First-principles data

gallium phosphide, scandium-on-gallium substitution (Sc_Ga), charge 0 by r²SCAN (remark: such values missed their lab check, which had only other elements; one k-point can split like atoms by about 0.3 eV) → initial-state P 2p BE shift vs. the perfect crystal (avg. of 4 atoms, 2.5 Å from defect center) -0.48 eV, initial-state Ga 2p BE shift vs. the perfect crystal (avg. of 11 atoms, 3.9 Å from defect center) 0.00 eV, initial-state P 2p BE shift vs. the perfect crystal (avg. of 4 atoms, 4.5 Å from defect center) 0.03 eV, Ga 2p binding energy shift relative to defect-free bulk in the initial-state approximation (single atom 5.4 Å from the defect centre) 0.02 eV